NaLiAs<sub>2</sub>Se<sub>4</sub> [Cm] by DFT-PBEsol → distance from arsenic to the closest atom in its first coordination shell 2.332 Å, longest center-to-vertex distance in the As coordination polyhedron 2.796 Å
Zn2AsBr [P2] by PBE+D3(BJ) → distance from arsenic to the closest atom in its first coordination shell 2.374 Å, longest center-to-vertex distance in the As coordination polyhedron 2.532 Å